Calculated properties

unsupported (011) nanosheet comprising 8 cationic layers of orthorhombic Pca21-Hf$_{0.5}$Zr$_{0.5}$O$_{2}$, polarization along c, alternating Hf and Zr planes, 1 F⁻ adsorbed on the positive surface and as many H⁺ on the negative surface per 37 Å² cell
functional: r2SCAN on r2SCAN+rVV10 geometries
remark: not checked against measurements; the bare film is only metastable
E$_{ads}$ per charge pair put on the faces of the bare film by taking up HF (negative if favourable): -3.434 eV